tetragonal MnGeO$_{4}$ (I4$_{1}$md) | r2SCAN+U | largest atomic moment: 2.56 μB | magnetisation: 0.00 T | lead of parallel spins over the best other order: -11.6 meV per magnetic atom